When H2YGaO4 (Pm) (-3% biaxial strain in the (001) plane) is calculated with HSEsol, the computed E_g (direct) is 5.094 eV.
In experiments on unstrained Si3N4 (γ, spinel, Fd-3m), the band gap is 5.05 eV (direct). We ran HSE06@PBE on γ-Si3N4 (Fd-3m) (-0.5% biaxial strain in the (001) plane) and found that its computed E_g (direct) is 4.658 eV.
We ran DFT-PBE on B4N3P (Cm) and found that its computed E_g (direct) is 2.075 eV.
When PbSi2N4 (Pm) (under 10 GPa) is calculated with GLLB-SC, the computed E_g (direct) is 1.731 eV.
We ran DFT-PBEsol on SnSiO4 (Cmmm) ((001) biaxial strain, ε_∥ = -1.5%, ε_⊥ = 0) and found that its computed E_g (direct) is 2.528 eV.
When LiAgGeO3 (Pmm2) is calculated with DFT-r2SCAN, the computed E_g (direct) is 1.506 eV.
When Ga2SeS (P-3m1) is calculated with PW91, the computed E_g (direct) is 1.172 eV.
When HgMg3S3Se (P3m1) (lattice fixed to that of HgCd3S3Se) is calculated with HSE06@PBE, the computed E_g (direct) is 1.400 eV.